First-principles data

r²SCAN run on Fe1 Sc1 Si1(100) surface in Pnma, outermost layer Sc, subsurface Fe finished: μ_loc (topmost Fe atoms) = 2.10 Bohr magnetons
r2SCAN+rVV10 with HSE06 band edges run on ZnAs2O4 in P21/c, Ge on As's site, site 4e at 0.01 0.73 0.09 finished: number of unpaired electrons (q = +1) = 0.00, number of unpaired electrons (q = 0) = 1, number of unpaired electrons (q = -1) = 0.00
r²SCAN run on Co2GaAl in Fm-3m, (111) surface, ending in half a plane of Al over Co finished: tensile surface stress τ averaged over in-plane directions = 1.5 N/m
HSE run on strontium zirconium oxide(001) surface in Cmcm, outermost layer Sr2O2, subsurface O, from the bulk band edges finished: EA = -0.12 eV
r2SCAN+rVV10 with HSE06 band edges run on TaTe4I in P-1, Se on I's site finished: number of unpaired electrons (q = +1) = 0.00, number of unpaired electrons (q = 0) = 1, number of unpaired electrons (q = -1) = 0.00
HSE run on Cd2Sn2SbP3 in C2, C on Sb's site finished: (−1/0) CTL above the VBM = 0.03 eV, (−1/0) CTL below the CBM = 0.78 eV
HSE run on alpha-quartz silicon dioxide in P3221, (C_{Si} + N_{O}) complex (remark: the host may rearrange around C_Si–N_O(+1)) finished: total spin moment for q = +1 = 0 Bohr magnetons
r²SCAN run on Cr1 O4 Sn1 in Cmmm finished: Fermi-level DOS including spin-orbit effects = 0.16 per eV per atom
r²SCAN run on Nb1 Pd1 Zr2(001) surface in P4/mmm, outermost layer half a plane of Pd, subsurface Zr finished: outward relaxation of surface Pd atoms relative to the slab center = -0.25 Å
HSE run on Cd1 Hg2 S3(13-3) surface in Cc, outermost layer Cd1 Hg2 S3, subsurface Cd1 Hg2 S3, from the bulk band edges finished: E_vac − E_VBM = 6.31 eV
r2SCAN+rVV10 run on HgAs2 in C2/m, (10-1) surface, ending in half a plane of Hg over As finished: tensile surface stress τ averaged over in-plane directions = -0.2 N/m
r2SCAN+rVV10 with HSE06 band edges run on mercury(II) hydroxide nitrate in P21/c, Li_{Hg} finished: (−1/0) CTL above the VBM = 1.45 eV, (−1/0) CTL below the CBM = 2.34 eV
DD-RSH-CAM run on As4 Cd1 In4 Se1 in R3m, Sn_{In}, on the 3a site, fractional coordinates 0, 0, 0.4 finished: (0/+1) CTL above the VBM = 0.53 eV, (0/+1) CTL below the CBM = 0.00 eV
HSE run on As1 Ge1 P1 Zn1 in Cc, V_{P} finished: (0/+1) CTL above the VBM = 0.51 eV, (0/+1) CTL below the CBM = 1.10 eV, (−1/0) CTL above the VBM = 0.79 eV, (−1/0) CTL below the CBM = 0.82 eV, (−3/−1) CTL above the VBM = 1.60 eV, (−3/−1) CTL below the CBM = 0.01 eV
HSE run on rubidium pentasulfide(001) surface in P212121, outermost layer Rb, subsurface S, from the bulk band edges finished: EA = 1.41 eV
r2SCAN+rVV10 run on Sn0.233Y0.767Te in Fm-3m, random alloy (remark: The cell didn't keep the structure that is given, since its atoms moved up to 1.5 Å from their sites, so its values are those of a distorted form) finished: mean Sn–Te bond distance in the given structure = 3.42 Å, mean Y–Te bond distance in the given structure = 3.13 Å